{"compound": "NaCl-type yttrium monosulfide (110) surface", "system": "outermost layer YS, subsurface YS", "method": "r²SCAN", "outer atoms move out from slab middle (Y) [Å]": -0.19, "outer atoms move out from slab middle (S) [Å]": 0.07}
{"compound": "brannerite-type manganese metavanadate (010) surface", "system": "outermost layer MnV2O6, subsurface MnV2O6", "method": "r2SCAN+U", "outer atoms move out from slab middle (Mn) [Å]": -0.17, "outer atoms move out from slab middle (V) [Å]": -0.15}
{"compound": "V6SiSb (110) surface", "space_group": "Pm-3, No. 200", "system": "outermost layer a half-occupied layer of V, subsurface V", "method": "r²SCAN", "outer atoms move out from slab middle (V) [Å]": -0.18}
{"compound": "Hg2CdTe2Se (110) surface", "space_group": "Cmc2_1, No. 36", "system": "outermost layer Cd, subsurface HgTeSe", "method": "r2SCAN+rVV10", "outer atoms move out from slab middle (Cd) [Å]": -0.68}
{"compound": "RuGa2", "space_group": "Fddd", "system": "(001) surface, ending in RuGa2 over RuGa2", "method": "r²SCAN", "outer atoms move out from slab middle (Ru) [Å]": -0.08, "outer atoms move out from slab middle (Ga) [Å]": 0.10}
{"compound": "Sr3Ag4In4 (121) surface", "space_group": "Immm, No. 71", "system": "outermost layer In, subsurface Ag", "method": "r²SCAN", "outer atoms move out from slab middle (In) [Å]": -0.09}
{"compound": "Sc2MoO6", "space_group": "P42/mnm", "system": "(100) surface, ending in O over 2 O", "method": "r²SCAN", "outer atoms move out from slab middle (O) [Å]": 0.03}
{"compound": "C8H10K2N2Zn (100) surface", "space_group": "C2/c, No. 15", "system": "outermost layer a half-occupied layer of K, subsurface H", "method": "r2SCAN+rVV10", "outer atoms move out from slab middle (K) [Å]": -1.42}
{"compound": "Ag2ZnSiO4 (010) surface", "space_group": "Pc, No. 7", "system": "outermost layer O, subsurface AgZnO", "method": "r²SCAN", "outer atoms move out from slab middle (O) [Å]": -0.02}
{"compound": "InBi (indium bismuthide)", "space_group": "P4/nmm, No. 129", "system": "(001) slab, outermost layer Bi, subsurface 2 In", "method": "r2SCAN+rVV10", "outer atoms move out from slab middle (Bi) [Å]": -0.06}
{"compound": "TiMo5Si2 (110) surface", "space_group": "P-4m2, No. 115", "system": "outermost layer a half-occupied layer of Si, subsurface 2 Mo", "method": "r²SCAN", "outer atoms move out from slab middle (Si) [Å]": -0.22}
{"compound": "Sr3Se2S (10-12) surface", "space_group": "P-3m1, No. 164", "system": "outermost layer Sr3Se2S, subsurface Sr3Se2S", "method": "r2SCAN+rVV10", "outer atoms move out from slab middle (Sr) [Å]": -0.06, "outer atoms move out from slab middle (Se) [Å]": 0.05, "outer atoms move out from slab middle (S) [Å]": -0.06}
{"compound": "MgGe2O5 (100) surface", "space_group": "P-1, No. 2", "system": "outermost layer O, subsurface Mg", "method": "r²SCAN", "outer atoms move out from slab middle (O) [Å]": -0.22}
{"compound": "EuF2 (europium difluoride)", "space_group": "Fm-3m, No. 225", "system": "(100) slab, outermost layer a half-occupied layer of Eu, subsurface 2 F", "method": "r²SCAN", "outer atoms move out from slab middle (Eu) [Å]": -0.28}
{"compound": "ZnAlON (120) surface", "space_group": "Pca2_1, No. 29", "system": "outermost layer ZnAlON, subsurface ZnAlON", "method": "r²SCAN", "outer atoms move out from slab middle (N) [Å]": -0.04, "outer atoms move out from slab middle (Al) [Å]": -0.29, "outer atoms move out from slab middle (O) [Å]": -0.03}
{"compound": "SrSi2O5 (110) surface", "space_group": "Cmce, No. 64", "system": "outermost layer a half-occupied layer of Si2O4, subsurface SrSiO3, SrSiO3 and Si2O4", "method": "r²SCAN", "outer atoms move out from slab middle (Si) [Å]": -0.63}
{"compound": "Li2PdSb (100) surface", "space_group": "F-43m, No. 216", "system": "outermost layer a half-occupied layer of LiPd, subsurface LiSb", "method": "r²SCAN", "outer atoms move out from slab middle (Li) [Å]": 0.02, "outer atoms move out from slab middle (Pd) [Å]": -0.49}
{"compound": "CaPdSn2 (010) surface", "space_group": "Cmcm, No. 63", "system": "outermost layer Ca, subsurface 2 Sn", "method": "r²SCAN", "outer atoms move out from slab middle (Ca) [Å]": -0.25}
{"compound": "AgTe2Se (110) surface", "space_group": "I4mm, No. 107", "system": "outermost layer AgTe2Se, subsurface AgTe2Se", "method": "r2SCAN+rVV10", "outer atoms move out from slab middle (Se) [Å]": -0.14, "outer atoms move out from slab middle (Ag) [Å]": -0.14}
{"compound": "Cu3Sn (111) surface", "space_group": "Pm-3m, No. 221", "system": "outermost layer Cu3Sn, subsurface Cu3Sn", "method": "r²SCAN", "outer atoms move out from slab middle (Cu) [Å]": -0.10, "outer atoms move out from slab middle (Sn) [Å]": 0.30}
{"compound": "In5S7 (101) surface", "space_group": "C2/m, No. 12", "system": "outermost layer S, subsurface S and S", "method": "r²SCAN", "outer atoms move out from slab middle (S) [Å]": -0.16}
{"compound": "KLi2(OH)3 (100) surface", "space_group": "P2_1/m, No. 11", "system": "outermost layer H, subsurface O", "method": "r2SCAN+rVV10", "outer atoms move out from slab middle (H) [Å]": 0.21}
{"compound": "SnWO4 (stannous tungstate)", "space_group": "P2_13, No. 198", "system": "(100) slab, outermost layer O, subsurface O", "method": "r²SCAN", "outer atoms move out from slab middle (O) [Å]": -0.35}
{"compound": "Sn3GeTe4", "space_group": "P4/mmm", "system": "(110) surface, ending in Sn3GeTe4 over Sn3GeTe4", "method": "r2SCAN+rVV10", "outer atoms move out from slab middle (Sn) [Å]": -0.15, "outer atoms move out from slab middle (Ge) [Å]": -0.38}
{"compound": "Ca2YGaTe5", "space_group": "Cmc21", "system": "(100) surface, ending in Ca2YGaTe5 over Ca2YGaTe5", "method": "r2SCAN+rVV10", "outer atoms move out from slab middle (Ga) [Å]": -0.39, "outer atoms move out from slab middle (Ca) [Å]": -0.38, "outer atoms move out from slab middle (Y) [Å]": -0.33}
{"compound": "MoTe2O7 (010) surface", "space_group": "P2_1/c, No. 14", "system": "outermost layer O, subsurface O, Te, O and MoO", "method": "r²SCAN", "outer atoms move out from slab middle (O) [Å]": 0.13}
{"compound": "SmSbTe", "space_group": "P4/nmm", "system": "(100) surface, ending in SmSbTe over SmSbTe", "method": "r2SCAN+rVV10", "outer atoms move out from slab middle (Sm) [Å]": -0.33, "outer atoms move out from slab middle (Sb) [Å]": 0.08, "outer atoms move out from slab middle (Te) [Å]": 0.22}
{"compound": "calcite-type gallium borate (10-11) surface", "system": "outermost layer a half-occupied layer of BO, subsurface O", "method": "r²SCAN", "outer atoms move out from slab middle (B) [Å]": -0.46, "outer atoms move out from slab middle (O) [Å]": 0.06}
{"compound": "BaCaMnTe3", "space_group": "Cmcm", "system": "(130) surface, ending in Mn over Ba", "method": "r2SCAN+rVV10", "outer atoms move out from slab middle (Mn) [Å]": -0.31}
{"compound": "YNiGe2 (131) surface", "space_group": "Cmcm, No. 63", "system": "outermost layer Ni, subsurface Ge", "method": "r²SCAN", "outer atoms move out from slab middle (Ni) [Å]": -0.39}
{"compound": "K2PdS8O26", "space_group": "P-1", "system": "(001) surface, ending in O over O and K", "method": "r²SCAN", "outer atoms move out from slab middle (O) [Å]": -0.01}
{"compound": "Y4Co4Ga", "space_group": "C2/m", "system": "(100) surface, ending in Y over Y and Co", "method": "r²SCAN", "outer atoms move out from slab middle (Y) [Å]": -0.18}